Calculated properties

When a Ga atom (bonded to 4 O; to 5 O without the defect; 3.74 Å from the defect) at an O vacancy holding one H (charge -1; as H on metal; the missing O was bonded to 2 In, 1 Ga and 1 Zn; nearest metals Zn at 1.6 Å, In at 2.0 Å, In at 2.7 Å, Ga at 3.3 Å and Zn at 3.4 Å) in low-density a-InGaZnO4 model with ρ = 5.53 g·cm⁻³ is calculated with DFT (r2SCAN) (remark: not checked against measurements; a learned potential made the glass; metals trap two of the electrons, and in HSE06 such forms are almost never as stable as charge +1; includes a lasting rearrangement of the glass; without the cell's charged background, about 0.2 eV higher per unit of positive charge; with the core hole its sign may differ), the Ga 1s BE shift (initial state only) vs. mean Ga BE of the defect-free film is 0.06 eV and the change in the atom's initial-state Ga 1s binding energy on introducing the defect is 0.27 eV.